First-principles data

Crystal	Space group	Theory	Result
Ti2CoRhAs2	Pm	DFT-r2SCAN	second-order elastic constant C44 74.0 GPa; second-order elastic constant C55 72.9 GPa; second-order elastic constant C66 79.1 GPa; second-order elastic constant C15 -12.0 GPa; second-order elastic constant C25 13.4 GPa; second-order elastic constant C35 1.1 GPa
LaAuIn4	Cmcm	DFT-r2SCAN	volume per atom 25 Å³ per atom
Y6TcO12	R-3	r²SCAN shifted to the HSE06 gap	n_o(589 nm) 2.23; n (E ∥ c, λ = 589 nm) 2.20
Li2ZrF6 (lithium hexafluorozirconate)	C2/c	DFT-r2SCAN	second-order elastic constant C46 7.1 GPa